SnSr2Se3F2 (Pnma)
functional: r²SCAN
mean Bader charge (Sr): 1.65 e
mean Bader charge (Sn): 1.30 e
mean Bader charge (Se): -0.95 e
mean Bader charge (F): -0.87 e